[optB88-vdW] (0001)-oriented Pd3S2 surface [#155], film thickness 10.3 Å (remark: doubtful: it includes the strain energy of another functional's geometry): surface energy σ = 0.89 J/m2